Computed values

With PET-MAD-S 1.6 (machine-learned potential), we obtain for a (1 0 0) slab of CaMg₂Zn₉ [C2/m, no. 12] (thickness t = 8.5 Å) a surface formation energy of 1.1 J/m^2.
Calculations on Sc₂In₂S [R3̄m, no. 166] with r2SCAN+SOC yield a formation energy per atom of -1.1 eV atom⁻¹.
Calculations on Ca replacing Nb in Nb₃Au [Pm3̄n, no. 223] (1 out of 24) with HSE06 hybrid DFT yield a density of states N(E) averaged over approximately E_F ± 0.4 eV of 0.876 states/eV per atom.
With MS0, we obtain for the (11-20) surface of SrPbSe2 [R-3m] (4.4 Å film) an E_vac − E_VBM of 4.7 eV.
Calculations on a (0 1 0) slab of MgMnBi₂S₄Cl₂ [C2/m, no. 12] (thickness t = 7.7 Å) with HSE06 hybrid DFT (remark: not the ground state) yield a theoretical band gap of 2.7 eV.
Calculations on a (1 0 0) slab of ordered BeHg₀.₅Zn₁.₅S₃ [C2, no. 5] (thickness t = 16.7 Å) with HSE06 hybrid DFT yield a surface formation energy of 0.5 J/m^2.
With HSEsol, we obtain for a (1 0 1) slab of Rb₂PoCl₆ [I4/m, no. 87] (thickness t = 6.0 Å) a CBM depth below vacuum of 3.1 eV.
Experiment gives Ga2O3 (C2/m) a formation enthalpy of -1080 kJ/mol, or -2.24 eV/atom (298 K). With r2SCAN+rVV10, we obtain for α-Ga₂O₃ a formation energy per atom of -2.1 eV atom⁻¹.
With HSE06 hybrid DFT, we obtain for the neutral O interstitial in KRhTe₂ [R3̄m, no. 166] (28-atom cell, μ_i = μ_i(pure element)) (remark: doubtful: it includes the strain energy of another functional's geometry) an E_f of -1.6 eV.
With r2SCAN meta-GGA, we obtain for a (1 1 0) slab of Mg₄ScRh₅ [P4/mmm, no. 123] (thickness t = 8.8 Å) a mean nearest-neighbour distance of 2.645 angstrom, a height difference between the highest and lowest nuclei in the film of 6.859 angstrom and a minimum interatomic distance of 2.606 angstrom.
With r2SCAN+rVV10, we obtain for a (1 1 0) slab of Sc₃RhNi₂ [P4/mmm, no. 123] (thickness t = 8.9 Å) a surface formation energy of 1.7 J/m^2.
Calculations on Hf₂TiMoN₂ [Amm2, no. 38] with DFT (PBEsol) yield a lowest q = 0 optical phonon frequency ν_opt (minus sign if imaginary) of -36.52 cm^-1.
With PET-MAD-S 1.6 (machine-learned potential), we obtain for Ge replacing Al (site 2 of 5) in La₂AgAl₇ [P4̄m2, no. 115] (1 out of 28) a ΔE_sub of 0.1 eV.
Calculations on the neutral Si self-interstitial in ordered Ge₀.₀₆₂₅Si₀.₉₃₇₅ [Amm2, no. 38] (32-atom host supercell, Si-rich regime) with SevenNet-0 (machine-learned potential) yield an E_f of 2.5 eV.
Calculations on Mo replacing W in Al₂WO₆ [P4₂/mnm, no. 136] (1 out of 4) with DD-RSH-CAM yield a theoretical widest band gap in the vicinity of the Fermi level of 3.776 eV and a theoretical E_LUMO − E_HOMO of 3.776 eV.
With HSE06 hybrid DFT, we obtain for a (1 0 0) slab of Ruddlesden-Popper Ba₂SnO₄ [I4/mmm, no. 139] (thickness t = 6.2 Å) a theoretical E_g (direct) of 3.392 eV.
With EAM (force field), we obtain for the (101) surface of Fe5Co4Ni [P4/m] (10.3 Å film) a surface formation energy of 2.0 J/m^2.
Calculations on ordered Cd₂SnSe₀.₅S₃.₅ [Pm, no. 6] with r2SCAN meta-GGA yield a direction-averaged hole mass m_h (harmonic mean) of 0.870 m_0 and a ΔH_mix relative to Cd₂SnSe₄ (I4̄2m) and Cd₂SnS₄ (I4̄2m) of 1.336 meV atom⁻¹.
With r2SCAN meta-GGA, we obtain for Zn replacing Ge (next to 2 Ge, 3 Mo, 3 Si and 2 W) in ordered W₀.₅Mo₀.₅Si₀.₅Ge₁.₅ [Amm2, no. 38] (1 out of 18) a lattice parameter a of 4.643 angstrom, a b-axis lattice constant of 4.649 angstrom, a lattice parameter c of 8.130 angstrom, a mean distance between the dopant and its 10 nearest neighbours of 2.692 angstrom and a relative change in volume per atom of -0.050 %.
Calculations on a sheet of HfZrSSe3 with r2SCAN+D3(BJ)-ATM yield an E_vac − E_VBM of 6.1 eV.
With BEEF-vdW, we obtain for 4Hc-TaSe2 [P63mc] a density of states N(E) averaged over approximately E_F ± 0.4 eV of 0.670 states/eV per atom.
Calculations on a (1 0 0) slab of BaAgSn [P4/nmm, no. 129] (thickness t = 12.2 Å) with DFT (PBEsol) (remark: doubtful) yield a density of states N(E) averaged over approximately E_F ± 0.2 eV of 0.553 states/eV per atom.
With r2SCAN meta-GGA, we obtain for a (1 1 0) slab of YAg₂Al [Fm3̄m, no. 225] (thickness t = 11.9 Å) a WF of 3.6 eV.
With HSE06 hybrid DFT, we obtain for a neutral Ni vacancy defect in V₇Ni [Im3̄m, no. 229] (supercell of 32 atoms) a density of states N(E) averaged over approximately E_F ± 0.4 eV of 0.850 states/eV per atom.